Calculated properties

gaseous [Nb(OMe)5]2
functional: PBE0-D3(BJ)
dipole moment: 0.87 D
HOMO energy: -7.29 eV
calculated HOMO-LUMO gap: 6.28 eV
zero-point energy: 1107.8 kJ/mol
standard entropy at 298 K: 904 J/(mol K)
harmonic wavenumber of the strongest infrared band: 1161 cm-1

gaseous RhH(PF3)2, name: hydridobis(trifluorophosphine)rhodium
functional: ωB97M-V without VV10//ωB97X-D3(BJ)
dipole moment: 1.77 D

gaseous Ti(OMe)3(OEt)
functional: PBE0-D3(BJ)
dipole moment: 1.90 D
HOMO energy: -7.52 eV
calculated HOMO-LUMO gap: 6.87 eV
zero-point energy: 512.0 kJ/mol
standard entropy at 298 K: 551 J/(mol K)
harmonic wavenumber of the strongest infrared band: 1189 cm-1

gaseous GaCl2(OCH2CF3)
functional: PBE0-D3(BJ)
dipole moment: 1.61 D
HOMO energy: -9.19 eV
calculated HOMO-LUMO gap: 7.34 eV
zero-point energy: 132.2 kJ/mol
standard entropy at 298 K: 439 J/(mol K)
harmonic wavenumber of the strongest infrared band: 1213 cm-1

gaseous SnMe3(hmds), hmds: bis(trimethylsilyl)amido
functional: PBE0-D3(BJ)
dipole moment: 1.08 D
HOMO energy: -6.56 eV
calculated HOMO-LUMO gap: 6.14 eV
zero-point energy: 886.3 kJ/mol
standard entropy at 298 K: 681 J/(mol K)
harmonic wavenumber of the strongest infrared band: 977 cm-1

gaseous CoCp(OH2), name: aqua(cyclopentadienyl)cobalt
functional: ωB97M-V without VV10//ωB97X-D3(BJ)
dipole moment: 5.24 D

gaseous InBr3(NH3)
functional: PBE0-D3(BJ)
dipole moment: 5.58 D
HOMO energy: -8.10 eV
calculated HOMO-LUMO gap: 6.11 eV
zero-point energy: 107.1 kJ/mol
standard entropy at 298 K: 425 J/(mol K)
harmonic wavenumber of the strongest infrared band: 1198 cm-1

gaseous IrH2Cl2, name: dichlorodihydridoiridium
functional: ωB97M-V without VV10//ωB97X-D3(BJ)
dipole moment: 0.19 D

gaseous Ti2(C6H15NSi)2(NMe2)4 (C6H15NSi has SMILES CC(C)(C)[Si](C)(C)[N-2]), from the crystal with space group P21/c, 2 formula units per primitive cell
functional: rev-vdW-DF2
dipole moment: 0.00 D
lowest harmonic wavenumber: 13 cm-1
mean Ti-N bond length: 1.924 Å
mean bridged Ti-Ti distance: 2.804 Å

Mg–Ca pair (neutral atoms, isolated), lowest state found, positive when the dipole vector (− to +) points toward Ca
functional: scalar-relativistic r2SCAN
dipole moment (0.4 Å apart): 0.15 D
dipole moment (0.45 Å apart): -0.37 D
dipole moment (0.5 Å apart): -0.54 D
dipole moment (0.6 Å apart): 2.97 D
dipole moment (0.7 Å apart): 3.35 D
dipole moment (0.8 Å apart): 3.23 D

Ga–Zr pair (neutral atoms, isolated), lowest state found, positive when the dipole vector (− to +) points toward Zr
functional: scalar-relativistic r2SCAN
dipole moment (0.7 Å apart): 4.51 D
dipole moment (0.8 Å apart): 4.91 D
dipole moment (0.9 Å apart): 5.17 D
dipole moment (1 Å apart): 5.22 D
dipole moment (1.1 Å apart): 5.83 D
dipole moment (1.2 Å apart): 5.69 D

gaseous Ba(dmap)2, dmap: 1-dimethylamino-2-propoxo
functional: PBE0-D3(BJ)
dipole moment: 4.81 D
HOMO energy: -5.68 eV
calculated HOMO-LUMO gap: 4.91 eV
zero-point energy: 896.6 kJ/mol
standard entropy at 298 K: 599 J/(mol K)
harmonic wavenumber of the strongest infrared band: 2969 cm-1

gaseous Hf(C17H33N2Si2)(Me) (C17H33N2Si2 has SMILES CC(C)(C)[N-][Si](C)(C)c1cc[c-]([Si](C)(C)[N-]C(C)(C)C)c1), from the crystal with space group P21/c, 4 formula units per primitive cell, hypothetical packing copied from the Zr analogue
functional: rev-vdW-DF2
dipole moment: 1.68 D
mean Hf-N bond length: 2.098 Å
mean Hf-C bond length: 2.418 Å

gaseous Ti(NEt2)2, name: bis(diethylamido)titanium
functional: ωB97M-V without VV10//ωB97X-D3(BJ)
dipole moment: 1.47 D

gaseous W(NH2)Cl4
functional: ωB97X-D3(BJ)
dipole moment: 2.42 D

gaseous Ga2I6, from the crystal with space group P21/c, 2 formula units per primitive cell
functional: rev-vdW-DF2
dipole moment: 0.53 D
lowest harmonic wavenumber: 10 cm-1
mean Ga-I bond length: 2.605 Å

an isolated pair of neutral S and Se atoms, lowest electronic state found, positive if the Se end is positive
functional: scalar-relativistic r2SCAN
dipole moment (1.1 Å apart): 0.12 D
dipole moment (1.2 Å apart): 0.04 D
dipole moment (1.3 Å apart): 0.04 D
dipole moment (1.4 Å apart): 0.09 D
dipole moment (1.5 Å apart): 0.17 D
dipole moment (1.6 Å apart): 0.26 D

an isolated pair of neutral Be and Cr atoms, lowest electronic state found, positive if the Cr end is positive
functional: scalar-relativistic r2SCAN
dipole moment (0.07 Å apart): 1.52 D
dipole moment (0.1 Å apart): 1.52 D
dipole moment (0.125 Å apart): 2.48 D
dipole moment (0.15 Å apart): 2.48 D
dipole moment (0.2 Å apart): 2.34 D
dipole moment (0.25 Å apart): 2.21 D

an isolated pair of neutral Br and Re atoms, lowest electronic state found, positive if the Re end is positive
functional: scalar-relativistic r2SCAN
dipole moment (0.8 Å apart): -2.48 D
dipole moment (0.9 Å apart): -1.69 D
dipole moment (1 Å apart): -0.94 D
dipole moment (1.1 Å apart): -1.94 D
dipole moment (1.2 Å apart): -1.34 D
dipole moment (1.3 Å apart): -0.89 D

gaseous [TaF5]2, name: tantalum pentafluoride dimer
functional: ωB97M-V without VV10//ωB97X-D3(BJ)
dipole moment: 0.00 D

gaseous Ru(EtCp)(NH2)
functional: ωB97X-D3(BJ)
dipole moment: 0.34 D

F–Ti pair (neutral atoms, isolated), lowest state found, positive when the dipole vector (− to +) points toward Ti
functional: scalar-relativistic r2SCAN
dipole moment (0.4 Å apart): 1.25 D
dipole moment (0.45 Å apart): 1.19 D
dipole moment (0.5 Å apart): 1.19 D
dipole moment (0.6 Å apart): 0.47 D
dipole moment (0.7 Å apart): -0.67 D
dipole moment (0.8 Å apart): -2.14 D

gaseous Ti(NH2NH)Br3
functional: ωB97X-D3(BJ)
dipole moment: 5.80 D

gaseous AlH2(hfac), hfac: hexafluoroacetylacetonate
functional: PBE0-D3(BJ)
dipole moment: 2.09 D
HOMO energy: -8.00 eV
calculated HOMO-LUMO gap: 4.37 eV
zero-point energy: 216.6 kJ/mol
standard entropy at 298 K: 476 J/(mol K)